* AlN (Fm-3m), -0.8% biaxial strain in the (111) plane: r2SCAN meta-GGA energy relative to the unstrained cell 2.733 meV/atom, mean in-plane stress, positive in tension -6.424 GPa
* orthorhombic SrHfO3 (Imma, orthorhombic), -0.5% strain applied along the [100] axis: DFT (PBEsol) energy relative to the unstrained cell 0.300 meV/atom, uniaxial stress, positive in tension -1.234 GPa
* orthorhombic LaAu (Cmcm, orthorhombic), +1% biaxial (001) strain at constant perpendicular cell length: PET-OMat-S (machine-learned potential) energy relative to the unstrained cell 2.260 meV/atom, mean in-plane stress, positive in tension 1.270 GPa
* monoclinic WMoTe4 (P2_1/m, monoclinic), ε_biax = +1.2% in the (001) plane: rVV10 (remark: doubtful) energy relative to the unstrained cell 2.886 meV/atom
* rhombohedral AgCuTa2O6 (R32, rhombohedral), -0.5% strain applied along the [0001] axis: PET-OMat-S (machine-learned potential) energy relative to the unstrained cell 0.153 meV/atom, uniaxial stress, positive in tension -0.818 GPa
* tetragonal LaSc2S4I (P4/mmm, tetragonal), -1% strain applied along the [100] axis: DFT (PBEsol) energy relative to the unstrained cell 0.474 meV/atom, uniaxial stress, positive in tension -0.480 GPa
* tetragonal NaLaTi2O6 (I-42m, tetragonal), +2.4% biaxial (001) strain at constant perpendicular cell length: DFT (PBEsol) energy relative to the unstrained cell 15.17 meV/atom, mean in-plane stress, positive in tension 8.800 GPa
* orthorhombic Nb2AsP (Imm2, orthorhombic), ε_biax = -1% in the (001) plane: DFT (PBE) energy relative to the unstrained cell 3.490 meV/atom, mean in-plane stress, positive in tension -3.334 GPa
* tetragonal Si2CGe (P-4m2, tetragonal), ε_biax = +2% in the (001) plane: PET-OMAD-S (machine-learned potential) energy relative to the unstrained cell 6.583 meV/atom, mean in-plane stress, positive in tension 3.181 GPa
* tetragonal NbOCl3 (P-42_1m, tetragonal), +3.6% strain applied along the [100] axis: rev-vdW-DF2 energy relative to the unstrained cell 0.649 meV/atom, uniaxial stress, positive in tension 0.357 GPa
* orthorhombic ZrTiSi4 (Amm2, orthorhombic), ε_biax = +1.2% in the (001) plane: SevenNet-0 (machine-learned potential) energy relative to the unstrained cell 2.995 meV/atom, mean in-plane stress, positive in tension 2.498 GPa
* half-Heusler YPtSb, +2% biaxial (001) strain at constant perpendicular cell length: DFT (PBEsol) energy relative to the unstrained cell 13.94 meV/atom, mean in-plane stress, positive in tension 4.513 GPa
* orthorhombic Si3Ge2C3 (Cmm2, orthorhombic), ε_biax = +0.75% in the (001) plane: DFT (PBE) energy relative to the unstrained cell 1.253 meV/atom, mean in-plane stress, positive in tension 2.018 GPa
* monoclinic Ge4SSe2Te (Pm, monoclinic), -1% strain applied along the [100] axis: rev-vdW-DF2 energy relative to the unstrained cell 0.209 meV/atom, uniaxial stress, positive in tension -0.216 GPa
* η-AuSn4 (Ccce, orthorhombic), -2.25% biaxial (001) strain at constant perpendicular cell length: DFT (PBE) (remark: doubtful) energy relative to the unstrained cell 10.20 meV/atom
* trigonal CoNiSe2 (P-3m1, trigonal), ε_biax = +2% in the (0001) plane: PET-OMat-S (machine-learned potential) energy relative to the unstrained cell 6.335 meV/atom, mean in-plane stress, positive in tension 3.300 GPa
* orthorhombic Ta4NbN5 (Amm2, orthorhombic), -3% biaxial (001) strain at constant perpendicular cell length: CHGNet 0.3.0 (machine-learned potential) energy relative to the unstrained cell 53.68 meV/atom, mean in-plane stress, positive in tension -27.07 GPa
* tetragonal Fe6PtNi (P4/mmm, tetragonal), ε_biax = +1% in the (001) plane: EAM (force field) (remark: doubtful: it relaxed to a cell whose proportions differ from the given one's by over 8%) energy relative to the unstrained cell 1.405 meV/atom, mean in-plane stress, positive in tension 1.967 GPa
* monoclinic PtPdSe4 (P2_1/c, monoclinic), +1.6% strain applied along the [001] axis: DFT (PBEsol) energy relative to the unstrained cell 2.975 meV/atom, uniaxial stress, positive in tension 2.141 GPa
* Zn2PBr, 2D sheet, uniaxially strained by -0.75% along a shortest lattice vector: r2SCAN+D3(BJ) energy relative to the unstrained cell 0.371 meV/atom, uniaxial stress, positive in tension -0.446 N/m
* monoclinic Cd6S3Se2Te (Cm, monoclinic), uniaxially strained by -1.5% along [001], zero transverse strain: Stillinger-Weber (force field) energy relative to the unstrained cell 1.854 meV/atom, uniaxial stress, positive in tension -1.480 GPa
* orthorhombic NbPF (Cmmm, orthorhombic), -3.6% strain applied along the [010] axis: PET-MAD-S 1.6 (machine-learned potential) energy relative to the unstrained cell 19.88 meV/atom, uniaxial stress, positive in tension -10.62 GPa
* 4H-Ge, ε_biax = +1.5% in the (0001) plane: DFT (PBEsol) energy relative to the unstrained cell 3.681 meV/atom, mean in-plane stress, positive in tension 2.016 GPa
* monoclinic Ni4SiGe3 (Cm, monoclinic), uniaxially strained by -2.4% along [100], zero transverse strain: PET-OMat-S (machine-learned potential) energy relative to the unstrained cell 4.719 meV/atom, uniaxial stress, positive in tension -4.855 GPa
* trigonal Co2Cu (P-3m1, trigonal), +2% biaxial (0001) strain at constant perpendicular cell length: MACE-MPA-0 (machine-learned potential) energy relative to the unstrained cell 11.60 meV/atom, mean in-plane stress, positive in tension 7.742 GPa
* rhombohedral Cs2LiScCl6 (R-3m, rhombohedral), ε_biax = +3.6% in the (10-10) plane: DFT (PBEsol) energy relative to the unstrained cell 7.902 meV/atom, mean in-plane stress, positive in tension 1.211 GPa
* orthorhombic MgCdSn2O6 (Pmn2_1, orthorhombic), ε_biax = -0.75% in the (001) plane: MACE-MPA-0 (machine-learned potential) energy relative to the unstrained cell 1.225 meV/atom, mean in-plane stress, positive in tension -2.217 GPa
* trigonal LaYO3 (P3m1, trigonal), +1% strain applied along the [0001] axis: MACE-MPA-0 (machine-learned potential) energy relative to the unstrained cell 0.463 meV/atom, uniaxial stress, positive in tension 0.983 GPa
* BiTeI, 2D sheet, both in-plane lattice constants changed by +0.75%: r2SCAN meta-GGA energy relative to the unstrained cell 0.541 meV/atom, mean in-plane stress, positive in tension 0.281 N/m
* tetragonal W2Si3C5 (I-4m2, tetragonal), -3% biaxial (001) strain at constant perpendicular cell length: PET-OMAD-S (machine-learned potential) energy relative to the unstrained cell 32.41 meV/atom, mean in-plane stress, positive in tension -16.34 GPa
* monoclinic KInP2S7 (C2, monoclinic), ε_biax = -2.25% in the (001) plane: r2SCAN meta-GGA energy relative to the unstrained cell 5.527 meV/atom, mean in-plane stress, positive in tension -1.536 GPa
* hexagonal K10N3I (P-6m2, hexagonal), +2.4% strain applied along the [0001] axis: CHGNet 0.3.0+D3(BJ) (machine-learned potential) energy relative to the unstrained cell 1.330 meV/atom, uniaxial stress, positive in tension 0.484 GPa